Computed values

Calculations on the Hf_Zr defect in ZrCuSi2 (space group P4/nmm, #129) (25% Hf doping) with r²SCAN yield a density of electronic states g(E) within roughly 0.4 eV on either side of the Fermi level of 0.348 states/eV per atom.
Calculations on a sheet of TaNbMo2Se8 with PBE (remark: doubtful) yield a density of electronic states g(E) within roughly 0.4 eV on either side of the Fermi level of 0.527 states/eV per atom.